Computed values

B_Si in β-silicon nitride (P6_3/m) (in the q = -1 charge state) was studied in DFT (r2SCAN), where its Bader charge of N (one atom 3.4 Å from the defect's centre) equals -2.32 e.